Simulation summary

strontium platinum arsenide SrPt₂As₂ [P2₁/c] by r2SCAN → mean Bader charge (Sr) 1.44 e, mean Bader charge (Pt) -0.68 e, mean Bader charge (As) -0.04 e
Cu-Au-In compound Cu₂AuIn₄ [R3̄m] by r2SCAN → mean Bader charge (Cu) -0.35 e, mean Bader charge (Au) -0.84 e, mean Bader charge (In) 0.39 e